{"formula": "monoclinic YTiO₃F", "sg": "C2/m", "xc": "DFT-r2SCAN", "calculated density [g/cm3]": 4.16, "energy relative to competing phases [meV/atom]": 38, "atomization energy per atom [eV atom⁻¹]": 6.78}